| Compound | Symmetry | System | Functional | Remark | Result |
|---|---|---|---|---|---|
| Hf₂WMo₃N₆ | P3m1 | -2.25% biaxial (0001) strain at constant perpendicular cell length | optB88-vdW | - | density of states within about 0.4 eV of the Fermi level 0.336 states/eV per atom |
| Ag₂CoSn | Pm | FM spin arrangement | GGA-PBEsol | - | density of states within about 0.4 eV of the Fermi level 0.771 states/eV per atom; spin polarisation near the Fermi level -54.24 %; largest spin moment on one atom 1.399 μB |
| NbMo₇N₈ | P3m1 | - | GGA-PBE | - | density of states within about 0.4 eV of the Fermi level 0.443 states/eV per atom |
| MnAl | Pm3̄m | - | PW91 | not the ground state; doubtful | density of states within about 0.4 eV of the Fermi level 1.745 states/eV per atom |
| WTiC | Pna21 | +1.5% biaxial strain in the (001) plane, other dimensions held | GGA-PBE | - | density of states within about 0.4 eV of the Fermi level 0.466 states/eV per atom; energy relative to the unstrained cell 10.20 meV/atom; mean in-plane stress, positive in tension 8.470 GPa |
| CuCdZn₄O₆ | Cm | - | LDA | - | density of states within about 0.4 eV of the Fermi level 0.221 states/eV per atom; spin polarisation near the Fermi level -83.89 %; largest spin moment on one atom 0.566 μB |
| HfMoCo₂Si₂ | Pmc2₁ | -1.5% (001) biaxial strain | WC | - | density of states within about 0.4 eV of the Fermi level 0.560 states/eV per atom |
| TiRuNi₂Si₈ | P2/m | at p = 4 GPa | AM05 | - | density of states within about 0.4 eV of the Fermi level 0.309 states/eV per atom |